BaSrCu2S2F2 [P4mm] / DFT-r2SCAN / largest thickness-shear coupling k² 0.5 % / largest effective e31 of a substrate-clamped film 0.18 C/m² / maximum piezoelectric energy-harvesting figure of merit (FOM) 0.32 GPa
rhombohedral Bi2Te3 [No. 160] / r2SCAN+rVV10 and r2SCAN / largest thickness-shear coupling k² 0.9 % / largest effective e31 of a substrate-clamped film 0.18 C/m² / maximum piezoelectric energy-harvesting figure of merit (FOM) 0.11 GPa
trigonal SrCl2·6H2O [No. 150] / r2SCAN+rVV10 and r2SCAN / largest thickness-shear coupling k² 0.0 % / largest effective e31 of a substrate-clamped film 0.02 C/m² / maximum piezoelectric energy-harvesting figure of merit (FOM) 0.01 GPa
triclinic MnIn2GaO6 [No. 1] / r2SCAN+U and HSE06 / largest thickness-shear coupling k² 4.7 % / largest effective e31 of a substrate-clamped film 0.83 C/m² / maximum piezoelectric energy-harvesting figure of merit (FOM) 5.1 GPa